samarium magnesium carbide (Sm$_{3}$MgC) (Pm$\bar{3}$m, no. 221) was studied in PBEsol with Hubbard-I f levels, where its calculated band gap in the Hubbard-I approximation (zero or set by a 4f level) equals 0.0 eV.
EuHfO$_{2}$(PO$_{4}$) (Fmm2, no. 42) was studied in PBEsol with Hubbard-I f levels, where its calculated band gap in the Hubbard-I approximation (zero or set by a 4f level) equals 3.1 eV.